First-principles data

Crystal  Space group  Method  E_f [eV/atom]
LiPdIO6  P-31c  r2SCAN  -0.70
BeF6Na4  Cc, monoclinic  r2SCAN  -3.08
Li2MnPaSe4  I-4m2, tetragonal  r2SCAN  -1.36
AgCl6Cs2Ru  Fm-3m, cubic  r2SCAN+rVV10  -1.47
B6Cr3Ni  Amm2, orthorhombic  r2SCAN  -0.33
InMn2Pd8  C2/m, monoclinic  r2SCAN  -0.42
As3In3Y10  P-62m, hexagonal  r2SCAN  -0.89
AgScZr  Cmcm, orthorhombic  r2SCAN  -0.13